Simulation summary

crystal & space group & functional & number of electrons in occupied 4d states per Ru atom & mean energy of the filled ruthenium 4d states measured from the Fermi level [eV] & number of electrons in occupied 4d states per Pd atom & mean energy of the filled palladium 4d states measured from the Fermi level [eV] & number of electrons in occupied 3d states per Zn atom & mean energy of the filled zinc 3d states measured from the Fermi level [eV] \\
\hline
cubic AlPdRuZn & F4̄3m, no. 216 & r²SCAN & 7.8 & -1.88 & 9.4 & -3.74 & 10 & -7.18 \\